Calculated properties

Tl2ReF6 (space group P-3m1, trigonal)
functional: r2SCAN
largest atomic moment: 1.48 μB
magnetisation: 0.00 T
lead of parallel spins over the best other order: -1 meV per magnetic atom

PdIrF8 (space group P4212, tetragonal)
functional: PBE
largest atomic moment: 1.14 μB
magnetisation: 0.01 T
size of the spin polarisation at Fermi level: 17 %
lead of parallel spins over the best other order: -4 meV per magnetic atom

ZnMnCl4 (space group P2/m, monoclinic)
functional: r²SCAN+U+rVV10
largest atomic moment: 4.48 μB
magnetisation: 0.00 T
lead of parallel spins over the best other order: -1 meV per magnetic atom

VWC2 (space group P63/mmc, hexagonal)
functional: r2SCAN
largest atomic moment: 0.80 μB
magnetisation: 0.30 T
size of the spin polarisation at Fermi level: 89 %
lead of parallel spins over the best other order: 26 meV per magnetic atom